Computed values

crystal; symmetry; functional; avg. NN distance at the W site (6 neighbors) [angstrom]
HfWS4; C2/m; rev-vdW-DF2; 2.449
WZrO5; Pm; DFT (PBEsol); 1.921
ZrWSe2Te2; P2/m; PBE+D3(BJ); 2.702